Crystal & Symmetry & Case & Method & Work function [eV] \\
\hline
Mg10Pd9Au2 & I4mm & (110) surface & r²SCAN & 4.14 \\
BaCaRh4 & F-43m & (100) surface & GGA-PBE & 2.97 \\
CuReZr$_{2}$ & Fm$\bar{3}$m & (111) slab & r2SCAN+rVV10 & 3.55 \\
B$_{3}$CNb$_{3}$ & Cmcm & (131) slab & r²SCAN & 4.09 \\
Pd$_{2}$Zr & I4/mmm & (110) slab & r²SCAN & 4.07 \\
BiIrTe & P21/c & (100) surface & r2SCAN+rVV10 & 4.75 \\
CeLa & P4/nmm & (101) slab & GGA-PBE & 3.05 \\
PPd$_{6}$ & I4/mmm & (114) slab & r²SCAN & 5.08 \\
Co2P & Fm-3m & (110) surface, no spin & GGA-PBE & 4.71 \\
Cs$_{2}$Pd$_{2}$Pt & P$\bar{3}$m1 & (0001) slab & r²SCAN & 1.84 \\
GeHfV & I4/mmm & (112) slab & r2SCAN+rVV10 & 4.38 \\
Ga$_{4}$Ir$_{5}$Sn & P4/mmm & (001) slab & r²SCAN & 4.27 \\